Q: What does hybrid DFT (HSE06) give for Rb3TaSe3Te (space group Cmc2_1, #36)?
A: The crystal density is 4.255 g/cm³, the mean distance to the closest neighbouring atom is 2.818 Å, the lattice constant a is 10.87 Å, the unit cell dimension b is 13.12 Å, the c-axis length is 8.774 Å and the average distance between Ta and its 4 nearest neighbours is 2.455 Å.

Q: What does DFT (r2SCAN) give for SnZn2HgS4 (space group P-42m)?
A: The crystal density is 4.966 g/cm³, the mean distance to the closest neighbouring atom is 2.440 Å, the lattice constant a is 5.641 Å, the c-axis length is 6.076 Å, the average distance between Hg and its 4 nearest neighbours is 2.600 Å and the average distance between Zn and its 4 nearest neighbours is 2.364 Å.

Q: What does DFT-PBEsol give for Ba2EuCu6Al3 (space group C2/m)?
A: The crystal density is 5.791 g/cm³, the mean distance to the closest neighbouring atom is 2.614 Å, the lattice constant a is 7.410 Å, the unit cell dimension b is 12.83 Å, the c-axis length is 5.913 Å and the lattice parameter β (conventional cell) is 114.9 °.

Task: estimate the hybrid DFT (HSE06) result for Ba4SrCaO6 (space group C2/m, #12).
Answer: crystal density 5.566 g/cm³, mean distance to the closest neighbouring atom 2.584 Å, lattice constant a 6.548 Å, unit cell dimension b 11.45 Å, c-axis length 6.542 Å and lattice parameter β (conventional cell) 109.9 °